We ran r2SCAN meta-GGA on the (11-20) facet of Hg2U (P6/mmm) (10.1 Å slab) and found that its calculated band gap is 0.00 eV.
We ran PBEsol+DMFT on the (110) surface of Pt2Pd (I4/mmm) (3.9 Å film) and found that its calculated band gap is 0.00 eV.